Calculations on orthorhombic W5Cr4V3 (Imm2, orthorhombic) with DFT (PBEsol) yield a near-Fermi-level density of states (DOS, window half-width ≈ 0.4 eV) of 0.568 states/eV per atom, a VRH shear modulus G of 118.5 GPa, an E_VRH of 310.7 GPa, a Γ-point frequency of the computational cell's topmost phonon branch of 309.8 cm-1, a VW3–VCr3 mixing energy (Fm-3m endmembers as reference) of 48.47 meV atom⁻¹ and an isotropic Poisson ratio (VRH) of 0.311.